formula; theory; P-O internuclear distance to the outgoing ligand in the undissociated reactant [angstrom]; total Wiberg-Mayer bond order to the leaving ligand; inverse compliance constant of the breaking bond [N/m]; QTAIM charge of the leaving ligand in the reactant [e]; bond snapping energy (electronic, unrelaxed fragments) [kJ/mol]
the gas-phase reaction PCl2(OMe) → PCl2 + OMe; PBE0-D3(BJ); 1.591; 0.93; 488; -0.74; 370
gas-phase reaction PCl2(OtBu) → PCl2 + OtBu; PBE0-D3(BJ); 1.574; 0.96; 519; -0.73; 369
the gas-phase reaction P(OMe)3 → P(OMe)2 + OMe; PBE0-D3(BJ); 1.643; 0.79; 392; -0.77; 387